compound & space group & functional & rigidity modulus [GPa] & Young's modulus of elasticity [GPa] & lateral contraction ratio ν & volumetric mass density [g cm⁻³] & modulus of hydrostatic compression [GPa] & universal anisotropy index (5G_V/G$_{R}$ + K$_{V}$/K$_{R}$ − 6) \\
\hline
CaSrGe & P$\bar{6}$2m & DFT (r2SCAN) & 26.3 & 63.6 & 0.21 & 3.62 & 36.3 & 0.12 \\
GaZr$_{6}$Te & I4/mmm & DFT (r2SCAN) & 39.4 & 105 & 0.33 & 7.14 & 104 & 3.2 \\
Co$_{7}$Te$_{4}$O$_{12}$Br$_{6}$ & C2/c & r²SCAN+U & 16.7 & 42.9 & 0.29 & 4.87 & 31.5 & 0.95 \\
MoW$_{5}$Nb$_{4}$ & P4/mmm & DFT (r2SCAN) & 95.8 & 255 & 0.33 & 13.9 & 255 & 0.28 \\
CuRhTi$_{6}$ & I4/mmm & DFT (r2SCAN) & 59.3 & 156 & 0.31 & 6.00 & 138 & 1.1 \\
Al$_{3}$RuLa$_{3}$Si$_{2}$ & P$\bar{6}$2m & DFT (r2SCAN) & 45.1 & 113 & 0.26 & 5.47 & 74.7 & 1.4 \\
AlCu$_{2}$Sc$_{3}$ & P4/mmm & DFT (r2SCAN) & 47.3 & 121 & 0.28 & 4.50 & 90.5 & 0.93 \\
La2Ni3Cu & Fmmm & DFT (r2SCAN) & 21.5 & 59.5 & 0.39 & 7.35 & 84.4 & 0.23 \\
Ti2PdSn & P4/mmm & DFT (r2SCAN) & 55.7 & 147 & 0.32 & 7.71 & 135 & 1.5 \\
Ti$_{4}$YCa$_{3}$O$_{12}$ & Pm & r²SCAN+U & 96.6 & 247 & 0.28 & 4.38 & 188 & 0.06 \\
SnGaBa$_{2}$S$_{5}$ & Cmc2$_{1}$ & r²SCAN+rVV10 & 19.3 & 50.9 & 0.32 & 4.49 & 46.1 & 2.0 \\
SnNi$_{3}$Ca$_{2}$Ge & Pmma & DFT (r2SCAN) & 38.8 & 99.7 & 0.28 & 5.55 & 76.5 & 0.90 \\
IrScB$_{4}$ & Pbam & DFT (r2SCAN) & 142 & 359 & 0.26 & 8.12 & 248 & 0.47 \\
Ir$_{2}$V$_{5}$Ta & P$\bar{4}$m2 & DFT (r2SCAN) & 131 & 336 & 0.28 & 12.1 & 254 & 0.27 \\
V$_{3}$TiGaSe$_{8}$ & R3m & DFT (r2SCAN) & 37.8 & 93.9 & 0.24 & 5.38 & 60.9 & 0.21 \\
half-Heusler LaPtBi & F-43m & r²SCAN+rVV10 & 36.8 & 97.1 & 0.32 & 11 & 89.2 & 0.34 \\